Task: estimate the DFT-HSE06 result for a silicon vacancy complexed with a substitutional oxygen impurity at the carbon site in 3C-SiC (F-43m, No. 216) (3C polytype, charge -1, spin 1/2, about Cs symmetry, nucleus: C with 3 Si at 1.83 Å, with the most spin).
Answer: carbon-13 contact hyperfine coupling 131 MHz, dipolar part of the ¹³C hyperfine interaction, (A∥ − A$_{iso}$)/2 58.0 MHz, ∫(ρ↑ − ρ↓) dV over the atom's Voronoi cell 0.667 electrons, s-orbital spin population in the atom's PAW sphere 0.029 electrons and net p-electron spin within the atom's projector augmented-wave sphere 0.330 electrons